Computed values

- CsAlTa8SiTe8 [P4, tetragonal]: r²SCAN+rVV10 bulk modulus B 35 GPa